Task: estimate the HISS result for F_O in amorphous In-Ga-Zn-O (In:Ga:Zn = 5:1:6) (O site, first-shell Zn at 1.91, 1.93, 1.94 and 1.98 Å in the undefected cell) (remark: a learned potential made the glass; not checked against measurements; one site in one model).
Answer: reaction energy of filling the O vacancy (negative if favourable) (from ½F2, charge 0 when empty and +1 when filled, Fermi level at the conduction band minimum) -4.53 eV and reaction energy of filling the O vacancy (negative if favourable) (from ½F2, charge +2 when empty and +1 when filled, Fermi level at the conduction band minimum) -5.58 eV

Q: What does r2SCAN meta-GGA give for the O-site Cl dopant in a-InGaZnO₄ (3 K/ps quench) (O site, first coordination shell in the undefected structure: 3 Ga at 1.89, 1.89, 1.92 Å) (remark: a learned potential made the glass; not checked against measurements; one site in one model; includes a lasting rearrangement of the glass)?
A: The reaction energy of filling the O vacancy (negative if favourable) (from ½Cl2, charge 0 when empty and +1 when filled, Fermi level at the conduction band minimum) is -2.48 eV and the reaction energy of filling the O vacancy (negative if favourable) (from ½Cl2, charge +2 when empty and +1 when filled, Fermi level at the conduction band minimum) is -0.57 eV.

Task: estimate the DD-PBE0 result for F_O in amorphous In-Ga-Zn-O (In:Ga:Zn = 2:1:1) (O site originally coordinated by Zn (1.98 Å) and three In (2.07, 2.15 and 2.28 Å)) (remark: a learned potential made the glass; not checked against measurements; one site in one model).
Answer: reaction energy of filling the O vacancy (negative if favourable) (from ½F2, charge 0 when empty and +1 when filled, Fermi level at the conduction band minimum) -3.69 eV and reaction energy of filling the O vacancy (negative if favourable) (from ½F2, charge +2 when empty and +1 when filled, Fermi level at the conduction band minimum) -4.74 eV

Q: What does r2SCAN meta-GGA give for one F atom replacing one O atom in amorphous In-Zn oxide (In:Zn atomic ratio 1:3) (on a fourfold-coordinated O site with Zn (1.97, 1.99, 2.06 Å) and In (2.22 Å) neighbors in the pristine host) (remark: a learned potential made the glass; not checked against measurements; one site in one model)?
A: The reaction energy of filling the O vacancy (negative if favourable) (from ½F2, charge 0 when empty and +1 when filled, Fermi level at the conduction band minimum) is -5.25 eV and the reaction energy of filling the O vacancy (negative if favourable) (from ½F2, charge +2 when empty and +1 when filled, Fermi level at the conduction band minimum) is -4.42 eV.

Q: What does HSE06 (relaxed in HSE06) give for one F atom replacing one O atom in amorphous Ga-Zn oxide (Ga:Zn atomic ratio 1:5) (O site originally coordinated by Ga (1.82 Å) and three Zn (1.96, 2.02 and 2.38 Å)) (remark: a learned potential made the glass; not checked against measurements; one site in one model)?
A: The reaction energy of filling the O vacancy (negative if favourable) (from ½F2, charge 0 when empty and +1 when filled, Fermi level at the conduction band minimum) is -3.72 eV and the reaction energy of filling the O vacancy (negative if favourable) (from ½F2, charge +2 when empty and +1 when filled, Fermi level at the conduction band minimum) is -5.25 eV.

Task: estimate the DD-PBE0 result for one F atom replacing one O atom in amorphous In-Zn oxide (In:Zn atomic ratio 1:1) (O position, pre-defect bond distances (Å): 1.96 (Zn), 2.09 (In), 2.14 (In), 2.22 (Zn)) (remark: a learned potential made the glass; not checked against measurements; one site in one model).
Answer: reaction energy of filling the O vacancy (negative if favourable) (from ½F2, charge 0 when empty and +1 when filled, Fermi level at the conduction band minimum) -4.55 eV and reaction energy of filling the O vacancy (negative if favourable) (from ½F2, charge +2 when empty and +1 when filled, Fermi level at the conduction band minimum) -4.36 eV

Q: What does r2SCAN meta-GGA give for N on O's site in amorphous In-Ga-Zn oxide (In:Ga:Zn = 4:2:3) (at an O site originally bonded to Ga at 1.88 Å, Zn at 2.05 Å, Zn at 2.06 Å, In at 2.41 Å) (remark: a learned potential made the glass; not checked against measurements, and a related check on crystals missed; one site in one model)?
A: The reaction energy of filling the O vacancy (negative if favourable) (from ½N2, charge 0 when empty and -1 when filled, Fermi level at the conduction band minimum) is -0.60 eV and the reaction energy of filling the O vacancy (negative if favourable) (from ½N2, charge +2 when empty and -1 when filled, Fermi level at the conduction band minimum) is -0.47 eV.

Q: What does HISS give for Cl_O in amorphous In-Ga-Zn-O (In:Ga:Zn = 2:1:2) (O site, defect-free cell: d(O–Ga) = 1.94 Å, d(O–Zn) = 1.98, 1.99 Å, d(O–In) = 2.22 Å) (remark: a learned potential made the glass; not checked against measurements; one site in one model)?
A: The reaction energy of filling the O vacancy (negative if favourable) (from ½Cl2, charge 0 when empty and +1 when filled, Fermi level at the conduction band minimum) is -2.28 eV and the reaction energy of filling the O vacancy (negative if favourable) (from ½Cl2, charge +2 when empty and +1 when filled, Fermi level at the conduction band minimum) is -3.00 eV.

Task: estimate the HISS result for F on O's site in amorphous Ga-Zn oxide (Ga:Zn = 5:1) (at an O site originally bonded to Ga at 1.81 Å, Ga at 1.87 Å, Ga at 1.96 Å) (remark: a learned potential made the glass; not checked against measurements; one site in one model).
Answer: reaction energy of filling the O vacancy (negative if favourable) (from ½F2, charge 0 when empty and +1 when filled, Fermi level at the conduction band minimum) -3.53 eV and reaction energy of filling the O vacancy (negative if favourable) (from ½F2, charge +2 when empty and +1 when filled, Fermi level at the conduction band minimum) -6.03 eV

Q: What does DD-PBE0 give for N_O in amorphous In-Ga-Zn-O (In:Ga:Zn = 3:2:1) (O site with d(O–Ga) = 1.84 Å and d(O–In) = 2.08, 2.11 Å in the defect-free cell) (remark: a learned potential made the glass; not checked against measurements, and a related check on crystals missed; one site in one model)?
A: The reaction energy of filling the O vacancy (negative if favourable) (from ½N2, charge 0 when empty and -1 when filled, Fermi level at the conduction band minimum) is 0.56 eV and the reaction energy of filling the O vacancy (negative if favourable) (from ½N2, charge +2 when empty and -1 when filled, Fermi level at the conduction band minimum) is 0.48 eV.

Q: What does HSE06 hybrid DFT give for F_O in amorphous In-Ga-Zn-O (In:Ga:Zn = 4:1:1) (O site, first-shell In at 2.05, 2.18, 2.26 and 2.46 Å in the undefected cell) (remark: a learned potential made the glass; not checked against measurements; one site in one model)?
A: The reaction energy of filling the O vacancy (negative if favourable) (from ½F2, charge 0 when empty and +1 when filled, Fermi level at the conduction band minimum) is -4.91 eV and the reaction energy of filling the O vacancy (negative if favourable) (from ½F2, charge +2 when empty and +1 when filled, Fermi level at the conduction band minimum) is -3.90 eV.

Task: estimate the HISS result for Cl on O's site in amorphous In-Ga-Zn oxide (In:Ga:Zn = 1:4:1) (at an O site originally bonded to Ga at 1.83 Å, Ga at 1.92 Å, Ga at 2.15 Å) (remark: a learned potential made the glass; not checked against measurements; one site in one model).
Answer: reaction energy of filling the O vacancy (negative if favourable) (from ½Cl2, charge 0 when empty and +1 when filled, Fermi level at the conduction band minimum) -1.32 eV and reaction energy of filling the O vacancy (negative if favourable) (from ½Cl2, charge +2 when empty and +1 when filled, Fermi level at the conduction band minimum) -2.40 eV